DFT results

According to r²SCAN, Ca2ScNbO6 in C2/m has a theoretical minimum direct band gap of 3.67 eV.
According to HSE, Cu2SiSeS2 in Imm2 has a theoretical minimum direct band gap of 1.34 eV and a theoretical SOC-corrected band gap of 1.26 eV.
At the HSE level, RbNbO3 in P4mm shows a theoretical minimum direct band gap of 4.07 eV and a theoretical SOC-corrected band gap of 3.06 eV.
According to HSE, NaCa2Cl5 in Cmcm has a theoretical minimum direct band gap of 6.63 eV and a theoretical SOC-corrected band gap of 6.62 eV.
At the HSE level, Na3DyTm2Te6 in C2/m (remark: 4f levels left out) shows a theoretical minimum direct band gap of 2.51 eV, a theoretical SOC-corrected band gap of 1.50 eV and a theoretical smallest same-k valence-to-conduction gap with SOC of 2.37 eV.
At the HSE level, C34H30N4O2 in P-1 shows a theoretical minimum direct band gap of 4.48 eV and a theoretical SOC-corrected band gap of 4.42 eV.
At the HSE level, LaZn3As3 in P63/m shows a theoretical minimum direct band gap of 1.17 eV and a theoretical SOC-corrected band gap of 0.84 eV.
At the HSE level, Ba2InPuO6 in P-1 shows a theoretical minimum direct band gap of 2.82 eV.
According to HSE, Tl2NiCl5 in P4/mmm has a theoretical minimum direct band gap of 1.11 eV and a theoretical SOC-corrected band gap of 1.08 eV.
According to HSE, BaFeTeO6 in P312 has a theoretical minimum direct band gap of 1.60 eV and a theoretical SOC-corrected band gap of 1.51 eV.
According to HSE, Rb11O5Br in C2/m has a theoretical minimum direct band gap of 1.68 eV and a theoretical SOC-corrected band gap of 1.58 eV.
According to HSE, La4B6O15 in C2/c has a theoretical minimum direct band gap of 6.72 eV and a theoretical SOC-corrected band gap of 6.53 eV.